| Crystal | Symmetry | System | Method | Remark | Result | lab value |
|---|---|---|---|---|---|---|
| CdZnSn<sub>2</sub>O<sub>6</sub> | R3, #146 | +1% biaxial strain in the (0001) plane | DFT (PBEsol) | - | calculated band gap 0.90 eV | - |
| HfNbCrN<sub>3</sub> | P3m1, #156 | +2% uniaxial strain along [0001] | DFT (PBEsol) | - | density of states within about 0.2 eV of the Fermi energy 0.348 states/eV per atom; spin polarization near the Fermi level -6.23 %; highest spin magnetic moment among all atomic sites 1.968 Bohr magnetons; E<sub>strained</sub> − E<sub>unstrained</sub> 3.590 meV/atom; uniaxial stress (tension positive) 6.025 GPa | - |
| niggliite (PtSn) | - | -1.5% uniaxial strain along [0001] | LAK | - | calculated band gap 0.00 eV | unstrained PtSn (B8_1, P63/mmc): band gap = 0 eV (a metal, no gap) |
| Mn<sub>2</sub>PBr | P3m1, #156 | on the lattice of Mn2PI | DFT-LDA | doubtful | density of states within about 0.2 eV of the Fermi energy 0.351 states/eV per atom | - |